DFT results

r²SCAN run on Si2CN4 in Aea2, point defect Ba_Si finished: shortest Ba–N bond length, q = 0 = 2.61 angstrom, off-centre displacement of the Ba atom at charge 0 = 1.70 angstrom, shortest Ba–N bond length, q = -1 = 2.53 angstrom, off-centre displacement of the Ba atom at charge -1 = 1.55 angstrom, shortest Ba–N bond length, q = -2 = 2.52 angstrom, off-centre displacement of the Ba atom at charge -2 = 1.35 angstrom